crystal & symmetry & system & theory & adsorption energy of CH$_{3}$ at a cation site [eV] \\
\hline
yttrium molybdenum oxide (YMoO$_{3}$) & Pnma & (1 2 1) surface, on: cation & r2SCAN+U & 0.01 \\